DFT results

[DFT-r2SCAN] Ag1 Al3 Ta2 in P63/mmc, No. 194: mean atoms-in-molecules (AIM) charge on Ta = 0.32 e, mean atoms-in-molecules (AIM) charge on Ag = -2.29 e
[r2SCAN+U] Mn1 O4 Pt1 in P21/c, No. 14: mean atoms-in-molecules (AIM) charge on Mn = 2.05 e, mean atoms-in-molecules (AIM) charge on Pt = 1.75 e, mean atoms-in-molecules (AIM) charge on O = -0.95 e
[r2SCAN+rVV10] La6IrBr10 in P-1: mean atoms-in-molecules (AIM) charge on La = 1.68 e, mean atoms-in-molecules (AIM) charge on Ir = -2.71 e, mean atoms-in-molecules (AIM) charge on Br = -0.74 e
[r2SCAN+rVV10] Ag1 As1 Ba1 Te3 in P21/m, No. 11: mean atoms-in-molecules (AIM) charge on Ag = 0.07 e, mean atoms-in-molecules (AIM) charge on Ba = 1.38 e, mean atoms-in-molecules (AIM) charge on As = 0.30 e, mean atoms-in-molecules (AIM) charge on Te = -0.58 e
[DFT-r2SCAN] Au1 Ir5 Zn6 in Immm, No. 71: mean atoms-in-molecules (AIM) charge on Ir = -0.65 e, mean atoms-in-molecules (AIM) charge on Au = -0.46 e, mean atoms-in-molecules (AIM) charge on Zn = 0.62 e
[DFT-r2SCAN] Eu2Hf2O7 in Fd-3m: mean atoms-in-molecules (AIM) charge on Eu = 2.10 e, mean atoms-in-molecules (AIM) charge on Hf = 2.72 e, mean atoms-in-molecules (AIM) charge on O = -1.38 e
[r2SCAN+U] Ag1 Fe1 O6 Se2 in Pna21, No. 33: mean atoms-in-molecules (AIM) charge on Ag = 0.72 e, mean atoms-in-molecules (AIM) charge on Fe = 1.99 e, mean atoms-in-molecules (AIM) charge on Se = 2.07 e, mean atoms-in-molecules (AIM) charge on O = -1.14 e
[DFT-r2SCAN] F7 Sn1 Y1 in P21, No. 4: mean atoms-in-molecules (AIM) charge on Y = 2.46 e, mean atoms-in-molecules (AIM) charge on Sn = 2.89 e, mean atoms-in-molecules (AIM) charge on F = -0.76 e
[DFT-r2SCAN] Mg1 N4 Si1 Sr3 in Pnna, No. 52: mean atoms-in-molecules (AIM) charge on Sr = 1.45 e, mean atoms-in-molecules (AIM) charge on Mg = 1.66 e, mean atoms-in-molecules (AIM) charge on Si = 3.03 e, mean atoms-in-molecules (AIM) charge on N = -2.26 e
[DFT-r2SCAN] Cd1 Li1 Sr3 in Cmcm, No. 63: mean atoms-in-molecules (AIM) charge on Sr = 0.93 e, mean atoms-in-molecules (AIM) charge on Cd = -3.17 e
[DFT-r2SCAN] Co1 Er2 Ge2 in C2/m, No. 12: mean atoms-in-molecules (AIM) charge on Er = 1.52 e, mean atoms-in-molecules (AIM) charge on Co = -0.70 e, mean atoms-in-molecules (AIM) charge on Ge = -1.16 e
[DFT-r2SCAN] La8Rh2Ir3 in C2/m: mean atoms-in-molecules (AIM) charge on La = 1.19 e, mean atoms-in-molecules (AIM) charge on Rh = -1.80 e, mean atoms-in-molecules (AIM) charge on Ir = -1.98 e